Calculated properties

PET-OMAD-S (machine-learned potential) gives monoclinic AlAs2Ga2P (space group Cm) a formation energy of -0.38 eV/atom. GGA-PBE gives orthorhombic ordered Hf0.5Zr0.5Se2 (space group Pmmn) a volume of 24.1 Å³/atom.